Calculated properties

DFT (r2SCAN) gives a neutral C-site vacancy (v_{C}) in vanadium aluminum carbide (V5Al2C3) [No. 166] a change in total cell magnetization due to one vacancy of 0.00 μ_B.

DFT (r2SCAN) gives a neutral O-site vacancy (V_{O}) in O3-NaScO2 [No. 166] a change in total cell magnetization due to one vacancy of 0.00 μ_B.

DFT (r2SCAN) gives a neutral Sc-site vacancy (V_{Sc}) in Ca-Sc-Pd compound CaSc5Pd6 [No. 123] a change in total cell magnetization due to one vacancy of 0.00 μ_B.

DFT (r2SCAN) predicts that a neutral Nb-site vacancy (V_{Nb}) in tantalum niobium oxide (TaNb2O6) [No. 136] has a change in total cell magnetization due to one vacancy of 1.77 μ_B.

DFT (r2SCAN) predicts that a neutral O-site vacancy (V_{O}) in barium titanium oxide (BaTi4O6) [No. 123] has a change in total cell magnetization due to one vacancy of -2.37 μ_B.

DFT (r2SCAN) gives a neutral S-site vacancy (V_{S}) in Al4 Ge1 S4 [No. 205] a change in total cell magnetization due to one vacancy of 0.00 μ_B.

DFT (r2SCAN) predicts that a neutral In-site vacancy (V_{In}) in promethium indium telluride (Pm2InTe) [No. 63] (remark: 4f moments left out) has a change in total cell magnetization due to one vacancy of 0.00 μ_B.

DFT (r2SCAN) gives a neutral W-site vacancy (V_{W}) in W-Ru compound WRu7 [No. 187] a change in total cell magnetization due to one vacancy of 0.00 μ_B.

DFT (r2SCAN) predicts that a neutral Se vacancy in Dy2Se3 [Fddd] (remark: 4f moments left out) has a change in total cell magnetization due to one vacancy of 1.02 μ_B.

r2SCAN+rVV10 predicts that a neutral Sn-site vacancy (V_{Sn}) in Cs-Ag-Sn compound Cs3AgSn4 [No. 59] has a change in total cell magnetization due to one vacancy of 0.00 μ_B.

r2SCAN+U gives a neutral O vacancy in NaCa4Ti4TaSi5O25 [P1] a change in total cell magnetization due to one vacancy of 2 μ_B.

DFT (r2SCAN) predicts that a neutral Ga-site vacancy (V_{Ga}) in indium gallium oxide (In2Ga4O9) [No. 12] has a change in total cell magnetization due to one vacancy of 1 μ_B.

DFT (r2SCAN) predicts that a neutral Se-site vacancy (V_{Se}) in copper barium tin selenide [No. 40] has a change in total cell magnetization due to one vacancy of 0.00 μ_B.

r2SCAN+rVV10 gives a neutral Ga-site vacancy (V_{Ga}) in barium gallium germanide (Ba2Ga3Ge) [No. 187] a change in total cell magnetization due to one vacancy of 0.00 μ_B.

DFT (r2SCAN) gives a neutral Cu-site vacancy (V_{Cu}) in wurtzite-stannite copper zinc germanium sulfide [No. 31] a change in total cell magnetization due to one vacancy of 0.00 μ_B.

r2SCAN+rVV10 predicts that a neutral Te-site vacancy (V_{Te}) in Li1 Sb1 Te2 [No. 166] has a change in total cell magnetization due to one vacancy of 0.00 μ_B.

r2SCAN+U predicts that a neutral Mn-site vacancy (V_{Mn}) in silver nickel manganese oxide (Ag2NiMnO4) [No. 10] has a change in total cell magnetization due to one vacancy of 0.64 μ_B.

DFT (r2SCAN) predicts that a neutral Sr-site vacancy (V_{Sr}) in strontium bismuth oxide (Sr5Bi3O) [No. 62] has a change in total cell magnetization due to one vacancy of 0.00 μ_B.

DFT (r2SCAN) gives a neutral Se vacancy in K3BiAs6Se12 [P-3] a change in total cell magnetization due to one vacancy of 0.00 μ_B.

DFT (r2SCAN) gives a neutral N-site vacancy (V_{N}) in hafnium molybdenum nitride (HfMoN2) [No. 194] a change in total cell magnetization due to one vacancy of 0.00 μ_B.

DFT (r2SCAN) gives a neutral C-site vacancy (v_{C}) in V2ZnC MAX phase a change in total cell magnetization due to one vacancy of 0.00 μ_B.

r2SCAN+rVV10 predicts that a neutral Sb-site vacancy (V_{Sb}) in In1 Sb1 Si2 Te6 [No. 146] has a change in total cell magnetization due to one vacancy of 0.00 μ_B.

DFT (r2SCAN) predicts that a neutral O-site vacancy (V_{O}) in Ba4 Cu6 Dy2 Ni1 O15 [No. 65] (remark: 4f moments left out) has a change in total cell magnetization due to one vacancy of 0.11 μ_B.

DFT (r2SCAN) gives a neutral N-site vacancy (V_{N}) in Al2 Ge1 Mg1 N4 [No. 121] a change in total cell magnetization due to one vacancy of 1 μ_B.